DFT results

Ta (space group Im-3m), randomly distributed I_Ta substitutional defects, defect-to-lattice-site ratio 3.0:100 by r2SCAN on PBEsol geometries -> electronic density of states at the Fermi energy, N(E_F) 1.1 states/(eV atom)
TiAl (space group P4/mmm), freestanding 2.95-nm-thick (110)-oriented thin film, orientation relative to the four-atom cell axes, 21 atomic planes with aluminum as the outermost plane on each side by r²SCAN (remark: magnetic here, unlike the bulk, perhaps spuriously; functionals differ widely on its moments) -> electronic density of states at the Fermi energy, N(E_F) 0.647 states/(eV atom)
Ni36Al54O10 as a non-crystalline solid, formed by rapid cooling of the melt by r2SCAN on PBEsol geometries (remark: its elements have begun to separate, so it may depend on the cell's size; a learned potential made the glass) -> D(E_F) 0.31 states/(eV atom)
Ni3Al (space group Pm-3m), disorder due to antisite defects, long-range order parameter S = 0.49 (S = 1 fully ordered, S = 0 fully random), ferromagnetic starting moments by PBEsol (remark: any ferromagnetism of this host is weak, and may not be real) -> electronic density of states at the Fermi energy, N(E_F) 1.0 states/(eV atom), energy per atom relative to the perfect crystal 0.093 eV per atom
NiAl (space group Pm-3m), randomly distributed Pt_Ni substitutional defects, Ni-site fraction 12%, overall site fraction 6.1/100 by LDA on PBEsol geometries -> electronic density of states at the Fermi energy, N(E_F) 0.38 states/(eV atom)
IrSi (space group Pnma), free-standing 1.66 nm thick (101) film, 24 atomic layers, both faces Ir-terminated and cut 0.21 Å above the next Si layer by r²SCAN (remark: magnetic here, unlike the bulk, perhaps spuriously; functionals differ widely on its moments) -> electronic density of states at the Fermi energy, N(E_F) 0.370 states/(eV atom)
cubic Ir (space group Fm-3m), random distribution of I on the Ir sublattice, 2.9 for every 100 atomic sites of the perfect crystal by r2SCAN on PBEsol geometries -> electronic density of states at the Fermi energy, N(E_F) 0.87 states/(eV atom)
NiSi (space group Pnma), randomly placed S atoms on Si sites, 12.0 per 100 lattice sites, or 24% of the Si sites by LDA on PBEsol geometries -> electronic density of states at the Fermi energy, N(E_F) 0.41 states/(eV atom)
RuAl (space group Pm-3m), randomly distributed Ni_Ru substitutional defects, Ru-site fraction 24%, overall site fraction 11.8/100 by LDA on PBEsol geometries -> electronic density of states at the Fermi energy, N(E_F) 0.56 states/(eV atom)
W2N (space group I4_1/amd), free-standing [110] NW (diameter 0.78 nm), 24 atoms/cell, cell formula W16N8 by r²SCAN (remark: partly reconstructed from the ideal cut; magnetic here, unlike the bulk, perhaps spuriously; functionals differ widely on its moments; its moments gain little, and may vanish with more k-points) -> electronic density of states at the Fermi energy, N(E_F) 0.368 states/(eV atom)
Ni2Si (space group Pnma), free-standing [100] NW (diameter 0.47 nm), 8 atoms/cell, cell formula Ni5Si3 by RPBE on rescaled r2SCAN geometries (remark: functionals differ widely on its moments) -> electronic density of states at the Fermi energy, N(E_F) 0.996 states/(eV atom)
Pt (space group Fm-3m), freestanding 0.68-nm-thick (111)-oriented thin film, 3 atomic planes, ordered array of 7.5 F adatoms per nm² on the upper surface by PBEsol + non-self-consistent spin-orbit coupling -> DOS at E_F per conductor atom 1.53 states/(eV atom)
Ru65W35 as a non-crystalline solid, formed by rapid cooling of the melt by PBEsol (remark: a learned potential made the glass) -> D(E_F) 0.86 states/(eV atom)
CoSi2 (space group Fm-3m), randomly placed interstitial C atoms, 5.8 per 100 lattice sites, begun on the site that a DFT search chose by r2SCAN on PBEsol geometries (remark: the interstitials may not be on their most stable site) -> electronic density of states at the Fermi energy, N(E_F) 0.26 states/(eV atom)
Mo (space group Im-3m), randomly distributed Pd_Mo substitutional defects, defect-to-lattice-site ratio 12.0:100 by r2SCAN on PBEsol geometries -> electronic density of states at the Fermi energy, N(E_F) 0.70 states/(eV atom)
Au (space group Fm-3m), free-standing 1.19 nm thick (111) film, 5 atomic layers, with 6.8 F atoms/nm² adsorbed in an ordered layer on the top face by RPBE on rescaled r2SCAN geometries -> DOS at E_F per conductor atom 0.321 states/(eV atom)
Cu (space group Fm-3m), randomly distributed As_Cu substitutional defects, defect-to-lattice-site ratio 12.0:100 by PBEsol -> electronic density of states at the Fermi energy, N(E_F) 0.30 states/(eV atom)
OsAl (space group Pm-3m), free-standing 3.15 nm thick (100) film, 21 atomic layers, both faces Al-terminated by RPBE on rescaled r2SCAN geometries -> electronic density of states at the Fermi energy, N(E_F) 0.628 states/(eV atom)
TiSi (space group Pnma), free-standing 1.36 nm diameter [010] nanowire, 36 atoms per repeat, as Ti18Si18 by PBEsol on rescaled r2SCAN geometries (remark: functionals differ widely on its moments) -> electronic density of states at the Fermi energy, N(E_F) 0.702 states/(eV atom)
Ru2Si (space group Pnma), freestanding 0.8-nm-thick (010)-oriented thin film, 4-layer slab by RPBE on rescaled r2SCAN geometries -> electronic density of states at the Fermi energy, N(E_F) 0.596 states/(eV atom)
Ru2Al3 (space group I4/mmm), disorder due to antisite defects, long-range order parameter S = 0.00 (S = 1 fully ordered, S = 0 fully random), ferromagnetic starting moments by LDA on PBEsol geometries (remark: the lattice partly rebuilt itself on relaxing; a cell changed shape, which a film might not allow; relaxed without spin) -> electronic density of states at the Fermi energy, N(E_F) 0.54 states/(eV atom), energy per atom relative to the perfect crystal 0.325 eV per atom
Ru65Mo35 as a non-crystalline solid, formed by rapid cooling of the melt by PBEsol (remark: a learned potential made the glass) -> D(E_F) 0.92 states/(eV atom)
Ru65Zr35 as a non-crystalline solid, formed by rapid cooling of the melt by PBEsol (remark: a learned potential made the glass) -> D(E_F) 0.93 states/(eV atom)
Al (space group Fm-3m), randomly distributed Hf_Al substitutional defects, defect-to-lattice-site ratio 2.9:100 by LDA on PBEsol geometries -> electronic density of states at the Fermi energy, N(E_F) 0.42 states/(eV atom)
Al3Sc (space group Pm-3m), randomly distributed Ge_Al substitutional defects, Al-site fraction 4%, overall site fraction 2.9/100 by LDA on PBEsol geometries -> electronic density of states at the Fermi energy, N(E_F) 0.36 states/(eV atom)
TiN (space group Fm-3m), randomly distributed F_N substitutional defects, N-site fraction 24%, overall site fraction 12.0/100 by LDA on PBEsol geometries -> electronic density of states at the Fermi energy, N(E_F) 0.49 states/(eV atom)
RhSi (space group Pnma), randomly distributed N_Rh substitutional defects, Rh-site fraction 12%, overall site fraction 6.0/100 by LDA on PBEsol geometries (remark: many defects may have changed form on relaxing) -> electronic density of states at the Fermi energy, N(E_F) 0.31 states/(eV atom)
CoAl (space group Pm-3m), disorder due to antisite defects, long-range order parameter S = 0.75 (S = 1 fully ordered, S = 0 fully random), ferromagnetic starting moments by LDA on PBEsol geometries (remark: from only two cells) -> electronic density of states at the Fermi energy, N(E_F) 0.84 states/(eV atom), energy per atom relative to the perfect crystal 0.201 eV per atom
TiSi2 (space group Fddd), randomly placed Cl atoms on Si sites, 2.9 per 100 lattice sites, or 4% of the Si sites by LDA on PBEsol geometries -> electronic density of states at the Fermi energy, N(E_F) 0.30 states/(eV atom)
Os (space group P6_3/mmc), freestanding 1.08-nm-thick (0001)-oriented thin film, 5 atomic planes, ordered array of 7.7 H adatoms per nm² on the upper surface by r²SCAN -> DOS at E_F per conductor atom 0.997 states/(eV atom)
Os2Al3 (space group I4/mmm), freestanding 0.88-nm-thick (110)-oriented thin film, 4-layer slab by PBEsol + non-self-consistent spin-orbit coupling on rescaled r2SCAN geometries -> electronic density of states at the Fermi energy, N(E_F) 0.879 states/(eV atom)
TaP (space group I41md), free-standing 1.14 nm thick (001) film, 8 atomic layers, unlike faces with the top one Ta-terminated, with 9 N atoms/nm² adsorbed in an ordered layer on the top face by r²SCAN -> DOS at E_F per conductor atom 0.353 states/(eV atom)